Calculated properties

GeSi4 (Imma, No. 74) | r2SCAN | compression modulus 92 GPa
AlGaZn2Ca (I-4m2, No. 119) | PET-OMAD-S (machine-learned potential) | compression modulus 62 GPa